Computed values

[r2SCAN-D4//PBE0-D3(BJ)] gas-phase reaction Rh(EtCp)(chd) → Rh(chd) + EtCp, chd: 1,3-cyclohexadiene (remark: not checked against measurements; a structure keeps a stray imaginary mode): reaction enthalpy at 298 K = 436.9 kJ/mol
[rev-vdW-DF2//r2SCAN+rVV10] Cu(111) (clean surface), reaction [CH3S]* + HfCl4 → Cl* + [CH3S]HfCl3 at a full inhibitor layer of methanethiol (bound by MeSH → CH3S* + ½ H2; 6.1 per nm²), supercell area of 1.48 nm² (remark: not checked against measurements; the separated products may be too high): reaction energy (from the separated reactants to the separated products) = 0.81 eV
[CCSD(T)//ωB97X-D3(BJ)] the gas-phase ion-pair formation e⁻ + B(NMe2) → B⁺ + NMe2⁻ + e⁻ (remark: not checked against measurements): thermochemical threshold energy at 0 K = 12.85 eV
[r2SCAN+rVV10] a single Al adatom on TiN(111), with a full layer of NH in the places of the next N, unreacted with the surface (remark: this method missed its lab check; an idealized termination): binding energy against the free atom (positive if bound) = 3.56 eV
[r2SCAN+rVV10] a-SiCN:H with 39 at.% H (modeled as Si₃₆N₂₂C₂₈H₅₄), reaction Si-N + NH3 → Si-NH2 + H-N of one molecule with one Si-N bond, one 1.77 Å Si-N bond singled out for a low TS, attacked Si center bearing 3 N and 1 C, outgoing N attached to 3 Si with its other bonds 118° and 122° from the one that breaks (remark: this method missed its lab check on reaction energies; the glass is a bond-switching model): reaction energy (from the free gas and the empty glass, negative if favourable) = -0.50 eV
[r2SCAN+rVV10] amorphous SiO₂ with a surface OH density of 4.1 nm⁻², band of the symmetric Si-O stretch of OH bonded to Si (mixed with the Si-O stretch of OH bonded to Si; motion of the slab's own bonds; one mode per cell), simulation cell of 1.5 nm² (remark: not checked against measurements; one small patch, and a learned potential made the glass): infrared intensity (per cell, field normal to the surface) = 31 km/mol
[r2SCAN with semicore states] a-InGaZnO₄ (cooling rate 270 K/ps), In atom (bonded to 6 O at 2.06 to 2.30 Å), quenched sample no. 2, free of defects (remark: such values missed their lab check, which had only other elements; a learned potential made the glass): quadrupole coupling C_Q of ¹¹⁵In = 193 MHz
[LDA on r2SCAN+rVV10 geometries] unsupported (101) nanosheet comprising 6 cationic layers of t-HfO₂ (P42/nmc), bare slab with 2 Sc replacing surface-layer Hf and 1 oxygen vacancy per 45 Å² in-plane cell, indices in the 3.6 × 3.6 × 5.2 Å basis (remark: not checked against measurements; includes the doped film's leaving its phase): solution energy (taking up bixbyite Sc2O3 and giving off monoclinic HfO2) = -0.411 eV per Sc, change on doping in the vacuum-level step (face near the dopants minus far face) = 1.75 eV
[r2SCAN on r2SCAN+rVV10 geometries] bare Ru(0001), Hf atom (bonded to 3 N and 5 C) of intact adsorbed HfCp(NMe2)3, coverage 0.99 per nm²: Bader charge of Hf (ground state) = 2.14 e, Bader charge of Hf (with the core hole, counting its charge) = 1.85 e, adsorbate's gain of Bader electrons with the core hole (which overstates the charge transfer) = 1.04
[DFT (PBEsol)] Ag(111) substrate with a pseudomorphic Ru coating (remark: the same calculation in r2SCAN+rVV10 missed its lab check on wetting): energy per atom to add monolayer 1 from the unstrained bulk metal (negative if it wets) = 1.91 eV, energy per atom to add monolayer 2 from the unstrained bulk metal = -0.30 eV, energy per atom to add monolayer 3 from the unstrained bulk metal = 0.20 eV, change in surface energy from the first monolayer, against the bulk metal = 4.30 J/m², binding energy per atom of the first monolayer against free atoms (positive if bound) = 5.86 eV, energy per atom to bury the first monolayer under the substrate's top layer = -0.48 eV
[RPBE//rev-vdW-DF2] reaction Ir(C2H4)2(acac)(g) + 1/6 Zn(C2H5)2(g) → Ir(s) + 1/6 Zn(g) + 2 C2H4(g) + 11/6 C2H2(g) + 2 CO(g) + 5/2 H2(g), acac: acetylacetonate (remark: this method missed its lab check, putting depositions too far uphill): electronic reaction energy = 6.42 eV, reaction free energy with each gas at 1 bar (200 °C) = 0.34 eV, reaction free energy with each gas at 1 bar (300 °C) = -0.73 eV, reaction free energy with each gas at 1 bar (400 °C) = -1.80 eV
[rev-vdW-DF2//r2SCAN+rVV10] a-HfO₂ (6.7 OH/nm²), reaction [C4H9O3P]H* + Hf(NEtMe)4 → [C4H9O3P]Hf(NEtMe)3* + HNEtMe (Hf(NEtMe)4 = tetrakis(ethylmethylamido)hafnium) at a full inhibitor layer of butylphosphonic acid (bound by BuPO3H2 + OH* → PC4H10O3* + H2O; 3.3 per nm²), less one molecule per cell,, supercell area of 1.19 nm² (remark: not checked against measurements; one patch of a glass that a learned potential made; other bonds change too): reaction energy (from the separated reactants to the adsorbed products) = -0.82 eV
[r2SCAN+rVV10] otherwise H-covered Si(001)-2×1, with its top three layers of Ge, reaction Cl* + H* → HCl(g) (recombinative desorption) at neighbouring atoms of two dimers in one row (Ge-Cl and Ge-H), surface supercell of 2.36 nm² (remark: this method missed its lab check on barriers; the saddle may be that of another motion): activation barrier = 2.47 eV, reverse barrier (from the adsorbed products) = 0.05 eV, overall barrier (largest rise from any state to a later one, desorption included) = 2.47 eV
[r2SCAN+rVV10//rev-vdW-DF2] surface reaction CH₃C(CH₂)(CH₃)NH₂_ads → CH₃C(CH)(CH₃)NH₂_ads + H_ads on single-crystal Mo(110) (remark: not checked against measurements): reaction energy (each species adsorbed separately) = -0.71 eV
[scalar-relativistic LDA] pair of neutral Mg and Fe atoms in vacuum, zero of energy at infinitely separated atoms, lowest electronic state obtained (remark: not checked against measurements): interaction energy (1 Å apart) = 53.24 eV, interaction energy (1.1 Å apart) = 33.19 eV, interaction energy (1.2 Å apart) = 21.01 eV, interaction energy (1.3 Å apart) = 13.50 eV, interaction energy (1.4 Å apart) = 8.848 eV, interaction energy (1.5 Å apart) = 5.861 eV
[rev-vdW-DF2] adsorbed cyclo[CH₂CH₂CHCHCH] on the Ru/Si-terminated CsCl-type RuSi(110) surface (remark: this method missed its lab check): formation energy (against CH4(g) and H2(g)) = 4.37 eV
[harmonic transition-state theory on r2SCAN+rVV10//rev-vdW-DF2] the reaction CH3OH* → CH2OH* + H* on Al-terminated Al3Ta(110) (remark: the same calculation in rev-vdW-DF2 missed its lab check on barriers; a lower minimum than the products' lies just after the saddle): log10 of the backward rate constant in s⁻¹ (300 °C, per site at unit coverages) = 2.3
[a mean-field microkinetic model on optB88-vdW//rev-vdW-DF2 (worse than guessing on published processes)] Co(acac)2/Si₃H₈ thermal ALD process for CoSi on CoSi(100) with mixed Co/Si termination, doses: 10 Pa for 2 s then 100 Pa for 10 s, with 5 s purges, acac: acetylacetonate (remark: this model missed its lab check; growth from the precursor alone may be false; the model has no sink for the precursor's carbon, so any that stays limits growth; no growth of CoSi, with solid SiO2 favoured; that may be false, as this functional puts deposition too far uphill; not yet steady): net Co growth per cycle (100 °C) = 0.00 atoms/nm², net Si growth per cycle (100 °C) = 0.00 atoms/nm², net Co growth per cycle (300 °C) = 0.011 atoms/nm², net Si growth per cycle (300 °C) = 0.021 atoms/nm²
[r2SCAN+rVV10] Cd-doped, O-deficient tetragonal ZrO₂ (P42/nmc) with Cd on 9.38% of cation sites and compensating vacancies on 4.69% of O sites, 0 GPa, Zr₂₉Cd₃O₆₁ quasirandom supercell, single configuration (remark: the tetragonal cell is distorted, and is tetragonal only on average): density = 6.113 g/cm³, effective polar phonon frequency = 256 cm-1
[HSE06 (relaxed in HSE06)] interstitial H in non-crystalline In-Zn oxide of metal ratio In:Zn = 1:5, 150-atom supercell, sample 6 (remark: a learned potential made the glass; the activation energy is too high, to judge by measurements; the highest saddle's energy is only estimated): long-range migration barrier from the deepest site (charge +1) = 1.03 eV
[harmonic transition-state theory on r2SCAN+rVV10//rev-vdW-DF2] scission of SiHCl* into SiH* and Cl* on the (011) face of IrSi terminated by Si (axes b < a < c) (remark: the same calculation in rev-vdW-DF2 missed its lab check on barriers; no saddle, as the path falls straight to the products): log10 of the forward rate constant in s⁻¹ (200 °C) = 9.8, log10 of the forward rate constant in s⁻¹ (300 °C) = 10.3, log10 of the forward rate constant in s⁻¹ (400 °C) = 10.6, log10 of the backward rate constant in s⁻¹ (300 °C, per site at unit coverages) = 9.8
[optB88-vdW//rev-vdW-DF2] MoON* decomposition to MoN* + O* over Mo/N-terminated β-Mo₂N(001) (remark: this method puts whole depositions too far uphill): reaction energy (each species adsorbed separately) = 0.82 eV
[hybrid DFT (HSE06)] bixbyite In₂O₃, barium on the indium site, 8a site, CN = 6 (O), d_avg = 2.18 Å: distance from the Ba atom to its nearest neighbour, O (charge +3) = 2.42 Å, displacement of the Ba atom from the lattice site (charge +3) = 1.00 Å, distance from the Ba atom to its nearest neighbour, O (charge 0) = 2.49 Å, displacement of the Ba atom from the lattice site (charge 0) = 0.37 Å, distance from the Ba atom to its nearest neighbour, O (charge -1) = 2.49 Å, displacement of the Ba atom from the lattice site (charge -1) = 0.40 Å
[DFT (r2SCAN)] amorphous oxide with a metal composition of In:Ga:Zn = 2:1:2, O atom (bonded to 1 In, 1 Ga and 2 Zn at 1.97 to 2.19 Å), quenched sample no. 3, free of defects (remark: such values missed their lab check; a learned potential made the glass): quadrupole coupling C_Q of ¹⁷O = 3.64 MHz, field-gradient asymmetry η = 0.36
[rev-vdW-DF2] AlH(CH₃)₂ on Al-terminated γ-TiAl(110) (remark: this method missed its lab check): adsorption energy (negative if bound) = -1.58 eV, formation energy (against Al(s), CH4(g) and H2(g)) = 0.20 eV
[harmonic transition-state theory on RPBE//rev-vdW-DF2] surface reaction cyclo[CH(SiCl₂)CHCHCHCH]* → cyclo[CH(SiCl)CHCHCHCH]* + Cl* over the Si-terminated (111) plane of NiSi₂: log10 of the forward rate constant in s⁻¹ (200 °C) = 2.5, log10 of the forward rate constant in s⁻¹ (300 °C) = 4.3, log10 of the forward rate constant in s⁻¹ (400 °C) = 5.6, log10 of the backward rate constant in s⁻¹ (300 °C, per site at unit coverages) = 4.1
[ωB97X-D3(BJ)] gaseous SiCl3(NEt2)⁻, doublet, anion of: trichloro(diethylamino)silane: highest Hirshfeld spin population on one Cl atom = 0.19, Hirshfeld spin population on the diethylamido ligand = 0.06
[ωB97M-V//ωB97X-D3(BJ)] gaseous IrO(OH)2⁺, cation of: dihydroxooxoiridium: ground-state spin multiplicity = 1
[ωB97X-D3(BJ)] gaseous SbH2(OEt)⁺, doublet, cation of: ethoxodihydridoantimony: Sb-H distance (center to ligand) = 1.687 Å, Sb-O distance = 1.893 Å, H-Sb-H angle = 108 degrees, smallest H-Sb-O angle = 98 degrees, largest H-Sb-O angle = 107 degrees
[unimolecular rate theory on r2SCAN-D4//PBE0-D3(BJ)] gaseous AlH2(iPr-amd), 10 Pa in 100 Pa of N2, iPr-amd: N,N'-diisopropylacetamidinate (remark: the same calculation in ωB97M-V missed its lab check on main-group rates; a structure keeps a stray imaginary mode): log10 of an upper bound on the total one-step unimolecular decomposition rate in s⁻¹ (100 °C) = -16.2, log10 of an upper bound on the total one-step unimolecular decomposition rate in s⁻¹ (200 °C) = -10.0, log10 of an upper bound on the total one-step unimolecular decomposition rate in s⁻¹ (300 °C) = -5.8, log10 of an upper bound on the total one-step unimolecular decomposition rate in s⁻¹ (400 °C) = -2.2, temperature at which an upper bound on the total one-step unimolecular decomposition rate reaches 0.01 s⁻¹ = 405 °C
[r2SCAN-D4//ωB97X-D3(BJ)] gas-phase dissociation TaCl3(OEt) → TaCl3 + OEt (remark: not checked against measurements; a ground state's spin is unsure; a structure keeps a stray imaginary mode): bond dissociation energy at 0 K = 4.44 eV
[PBE0-D3(BJ)] gaseous SiCl3(NEtMe): shortest Si-Cl distance (centre to ligand) = 2.034 Å, longest Si-Cl distance (centre to ligand) = 2.049 Å, Si-N distance (centre to ligand) = 1.684 Å, intrinsic atomic orbital charge on the central Si = 1.23 e, Bader charge on the central Si = 3.01 e